First-principles data

orthorhombic Ba₅Zr₄O₁₃ [No. 68] was studied in r²SCAN+rVV10 with PBEsol's Born charges and ε∞ (remark: its symmetry isn't settled), where its static k value (at 0 K) equals 40.8. Within PBEsol, Ba4Ti3O10 [Fmm2] (remark: the same calculation in r2SCAN+rVV10 missed its lab check; functionals disagree over twofold along one direction; the cell is polar, so this may be a frozen ferroelectric's response) is found to have a static k value (at 0 K) of 52.2. Within r²SCAN+rVV10 with PBEsol's Born charges and ε∞, perovskite-type RbNbO₃ [No. 38] (remark: this method missed its lab check; the perovskite cell is probably only metastable; a very soft mode makes the permittivity uncertain along one axis; the soft mode is very sensitive to the pseudopotentials; the cell is polar, so this may be a frozen ferroelectric's response; one mode may be slightly unstable) is found to have a static k value (at 0 K) of 411.0.